Within phonons alone in PBEsol, with the spins held in order, at 300 K, Heusler Co2MnSi in Fm-3m is found to have an intrinsic (phonon-limited) resistivity ρ at room temperature of 10.57 uOhm cm and an electron MFP for e-ph scattering ℓ_e-ph(300 K) of 12.8 nm. In experiments on it, the resistivity is 21.7 μΩ cm (full-Heusler, 300 K, given as conductivity).
triclinic cesium lead oxide (Cs2PbO2) in No. 2 was studied in r2SCANh, of the electrons alone, at long wavelengths, where its refractive index anisotropy (Δn) equals 0.076 and its refractive index equals 1.870.
Within PBEsol, the (10-11) facet of NiAs-type ScTe is found to have a surface energy γ of 0.87 J/m^2.
Within derived from AMSET without the carriers' screening of phonons (r2SCAN's bands fitted to HSE06's, with spin-orbit coupling), and from the phonons' Boltzmann equation (r2SCAN), orthorhombic silver cadmium aluminum sulfide (AgCd2AlS4) in No. 31 (temperature: 300) is found to have an n-type zT_max at 600 K with κ_lat extrapolated from 300 K of 0.202.
Within anisotropic Eliashberg theory in r2SCAN, rhombohedral yttrium phosphide (Y4P3) in No. 166 is found to have an anisotropic Eliashberg Tc with the r2SCAN functional (incl. SOC correction, if any) of 0.0 K.
Within r2SCAN, BiCu3Ni4O12 in Im-3 is found to have a maximum local magnetic moment of 0.92 μB, a μ_0M of 0.25 T, a magnitude of the spin polarization at the Fermi level of 100 % and an energy by which FM order is favored over the best competing order of 19 meV per magnetic atom.
rhombohedral iron iridium silicide (Fe5IrSi2) in No. 160 was studied in r2SCAN, where its maximum local magnetic moment equals 2.86 μB, its μ_0M equals 1.50 T, its magnitude of the spin polarization at the Fermi level equals 8 % and its energy by which FM order is favored over the best competing order equals 35 meV per magnetic atom.
Within r2SCAN, rhombohedral magnesium indium nitride (MgIn2N2) in No. 166 is found to have a κ_L along the highest-κ direction at room temperature (r2SCAN, BTE) of 9.90 W/(m·K).
Within HSE06, monoclinic SiTeS in No. 14 is found to have a calculated smallest valence-to-conduction band separation at the same k-point of 3.01 eV, a crystal density of 3.05 g/cm3 and a formation energy with respect to competing phases of 28 meV/atom.
monoclinic hafnium sulfide (HfS3) in No. 11 was studied in r2SCAN+rVV10, where its crystal density equals 5.58 g/cm3, its formation energy with respect to competing phases equals -39 meV/atom and its cohesive energy (E_coh) equals 5.37 eV per atom. In the lab, it shows a density of 5.7 g/cm³.
Within r2SCAN, the (10-11) surface of Pd3S2 in R32 is found to have a vacuum work function of 4.90 eV.
TlBiO3 in R3c was studied in HSE06, where its calculated smallest valence-to-conduction band separation at the same k-point equals 2.78 eV.
Within r2SCAN+rVV10, orthorhombic magnesium cadmium selenide (MgCd2Se3) in No. 36 (temperature: 300) is found to have a lattice thermal conductivity along [001] at room temperature obtained by solving the BTE with r2SCAN force constants of 4.08 W/(m·K).
Within Boltzmann equation in r2SCAN+rVV10, with Mg's mass set to 1, orthorhombic magnesium zinc selenide (MgZn2Se3) in No. 44 (temperature: 300, mass of: Mg, mass: 1.0) is found to have an off-diagonal share of the phonon thermal conductivity at room temperature from r2SCAN Boltzmann transport with one atomic species assigned a different mass of 0.71 %, a 4-phonon to total scattering rate ratio τ_4ph⁻¹/τ_tot⁻¹ for heat-carrying modes with one element's mass rescaled (phonon BTE, r2SCAN, 300 K) of 12.8 %, a mean free path Λ_50 at which the normalized cumulative κ_lat reaches 0.5 (r²SCAN BTE, one element's mass modified, T = 300 K) of 154.0 nm, a κ_L along a at room temperature (BTE, r2SCAN, one element's mass modified) of 14.70 W/(m·K), a κ_L along b at room temperature (r2SCAN, phonon BTE, modified mass for one element) of 12.04 W/(m·K) and a κ_ph ∥ c (300 K, phonon BTE, DFT-r2SCAN, modified mass for one element) of 12.29 W/(m·K).
The (010) facet of orthorhombic zinc beryllium selenide (ZnBe2Se3) in No. 36 was studied in r2SCAN+rVV10, where its surface energy γ equals 0.60 J/m^2.
monoclinic bismuth phosphide (BiP5) in No. 4 was studied in r2SCAN, where its magnetic moment equals 0.00 Bohr magnetons per atom.
Ca3Ga3Al in C2/m was studied in r2SCAN, where its magnetic moment equals 0.00 Bohr magnetons per atom.
MgInAlS4 in P4122 was studied in r2SCAN+rVV10, where its shear modulus μ equals 40 GPa and its Young's modulus E equals 103 GPa.
Within r2SCAN+rVV10, the (103) facet of tetragonal intermetallic In5Bi3 in No. 140 is found to have a vacuum work function of 4.19 eV.
tetragonal Li2CN2 in No. 139 was studied in r2SCAN, where its phononic thermal conductivity κ_ph parallel to the crystallographic a axis at room temperature from the BTE at the r2SCAN level equals 16.01 W/(m·K), its b-axis κ_l at room temperature obtained by solving the BTE with the r²SCAN functional equals 16.01 W/(m·K), its lattice thermal conductivity along [001] at room temperature obtained by solving the BTE with r2SCAN force constants equals 14.07 W/(m·K), its Λ_50 at room temperature (phonon BTE, r2SCAN) equals 22.0 nm, its κ_L (avg., isotopically pure, 300 K, r2SCAN-BTE) equals 15.62 W/(m·K) and its four-phonon contribution to the total scattering rate of heat-carrying phonons at room temperature (BTE, r2SCAN) equals 34.0 %.
Within r2SCAN+U, triclinic HoCrO4Br in No. 2 (temperature: 300) is found to have a phonon thermal conductivity in the c direction at room temperature from the BTE with r2SCAN+U force constants of 2.21 W/(m·K).
tetragonal intermetallic SrMgZnSn2 in No. 129 was studied in the Boltzmann equation for a metal (r2SCAN, scaled by Ziman's formula, with PBEsol's spin-orbit correction), where its ρ_ph(77 K) from Ziman's formula (r2SCAN, with any SOC correction) equals 4.66 uOhm cm.
Ba2CuGa in R3m was studied in LDA, where its crystal density equals 4.93 g/cm3, its formation energy with respect to competing phases equals 11 meV/atom and its total density of states (TDOS) at E_F equals 0.79 per eV per atom.
Within DD-r2SCANH, Na5Nd4Si4O16F in I-4 (remark: 4f levels left out) is found to have an offset of the lowest direct gap above the band gap computed with DD-r²SCANH of 0.03 eV.